1. the reaction PO* → O* + P* on Al/Rh-terminated RhAl(110): r2SCAN+rVV10//rev-vdW-DF2 (remark: not checked against measurements) reaction energy relative to isolated adsorbed species, without coadsorbate interactions -0.12 eV
2. Ti (hcp) bicrystal with a (11-27) symmetric tilt boundary, rotation axis [1-100]: PBEsol (remark: not checked against measurements; a lower structure may exist; the work of separation may be too high; may not be converged; the cut leaves faces that lie above the crystal's plain ones; may depend on the cell's size; the boundary is a wide layer) W_sep 3.97 J/m^2
3. cubic zirconium mononitride (Fm-3m, No. 225), unsupported 0.69-nm-thick nanosheet with (100) faces, made, 3 atomic layers, 300 K, current along [011]: PBEsol on rescaled r2SCAN geometries (remark: not checked against measurements) ballistic conductance per width G/W at -0.2 eV relative to the Fermi level 7.84 G₀/nm, ballistic conductance per width G/W at -0.1 eV relative to the Fermi level 8.44 G₀/nm, ballistic conductance per width G/W at +0.1 eV relative to the Fermi level 8.91 G₀/nm, ballistic conductance per width G/W at +0.2 eV relative to the Fermi level 8.93 G₀/nm
4. low-density non-crystalline InGaZnO4 (mass density 5.24 g/cm³), O atom (bonded to 2 In and 1 Zn at 1.92 to 2.13 Å), defect-free, quenched sample 4: r2SCAN (remark: such values missed their lab check; a learned potential made the glass) C_Q (e²qQ/h) of ¹⁷O 6.19 MHz, quadrupolar asymmetry parameter η_Q 0.15